Task: estimate the AM05 result for N₂NbTi (space group C2/m).
Answer: density of states within about 0.2 eV of the Fermi energy 0.408 states/eV per atom

Q: What does PBEsol+SOC give for Ge₃IrPd₃Pt₂ (space group Pm) (under biaxial strain of +3% in the (010) plane)?
A: The density of states within about 0.2 eV of the Fermi energy is 0.383 states/eV per atom.